[PBEsol] Nb (Im-3m), Y on Nb's site (remark: this method missed its lab check): isotropic principal value of the elastic dipole (positive if it expands the crystal) = 9.6 eV
[HSE06] fluorite CaF2, Cd(Ca)-V(Ca), minimum-energy geometry along the jump path (remark: a rival form or path lies close; not checked against measurements): isotropic principal value of the elastic dipole (positive if it expands the crystal) (charge -2, Fermi level at the valence band top) = 9.2 eV
[HSE06] InP, point defect Os(In), lowest-energy structure taken separately for each charge: isotropic principal value of the elastic dipole (positive if it expands the crystal) (charge +1, Fermi level at the valence band top) = -6.5 eV
[DD-r²SCAN] zincblende ZnS (F-43m, cubic), point defect Pb(Zn), lowest-energy structure taken separately for each charge (remark: not checked against measurements): isotropic principal value of the elastic dipole (positive if it expands the crystal) (charge +2, Fermi level at the valence band top) = 11.1 eV
[HSE06] zinc-blende GaSb (F-43m), Te on Sb's site, in its lowest form at each charge (remark: not checked against measurements): isotropic principal value of the elastic dipole (positive if it expands the crystal) (charge +1, Fermi level at the valence band top) = 2.0 eV
[PBEsol] Ag, Mg(Ag)-V(Ag), minimum-energy geometry along the jump path (remark: this method missed its lab check): isotropic principal value of the elastic dipole (positive if it expands the crystal) = -3.3 eV
[DD-r²SCAN] zinc-blende gallium(III) arsenide, gallium-site technetium, global-minimum configuration found for each charge state: isotropic principal value of the elastic dipole (positive if it expands the crystal) (charge +1, Fermi level at the valence band top) = 0.5 eV
[DD-r²SCAN] Ge, point defect Se(Ge), lowest-energy structure taken separately for each charge: isotropic principal value of the elastic dipole (positive if it expands the crystal) (charge +1, Fermi level at the valence band top) = 5.2 eV